Calculated properties

With r²SCAN, we obtain for Sr2CaCu4O8 (space group Cmmm) (remark: elastically unstable) a second-order elastic constant C44 of -19.2 GPa, a second-order elastic constant C55 of 72.0 GPa and a second-order elastic constant C66 of 65.9 GPa.
Calculations on Hf2Mn (space group P-3m1, trigonal) with r²SCAN + spin-orbit coupling yield a magnetic anisotropy energy density of 0.18 MJ/m³ and an E_MAE of 0.066 meV per magnetic atom.